Simulation summary

Calculations on C_i near the SiO2/4H-SiC interface on the polar c-plane faces (2.2 Å into the amorphous SiO2 from interface 2, the C face, (000-1), of 4H-SiC against SiO2, bonded to 2 O + 1 Si at charge +2, bonded to 1 O + 2 Si at charge -2) with TASK (remark: one site in one model; shallow levels aren't counted; includes a wider rearrangement of the stack) yield a stable charge with the Fermi level at the VBM of 4H-SiC of 1 e and a stable charge with the Fermi level at the CBM of 4H-SiC of 0.00 e.